Computed values

diamond cubic Si in Fd-3m, Ge on Si's site next to interstitial F, charge -1, C3v symmetry, atom: the defect's F, with 1 Si as neighbours; RPBE at r2SCAN's lattice (remark: may depend on the cell's size and k-points); Einstein frequency along the stiffest axis (all other atoms fixed): 228 cm-1